Computed values

1. Ce2STeH2 [P-3m1]: DFT-PBEsol theoretical density 6.818 g/cc, average nearest-neighbor distance 2.527 Å, lattice parameter a 3.968 Å, unit-cell edge length c 7.892 Å, average distance from the Ce site to its 3 nearest neighbors 2.293 Å
2. AgSbSe [Pnma], +0.8% axial strain in the [001] direction: DFT-r2SCAN mean atomic volume 30 Å3/atom
3. ZrVCu2Ga4 [P4mm], -1.5% axial strain in the [100] direction: DFT-PBEsol mean atomic volume 15 Å3/atom
4. Hg2PbSiP4 [I-4]: PET-OMAD-S+D3(BJ) (machine-learned potential) formation enthalpy 0.1 eV/atom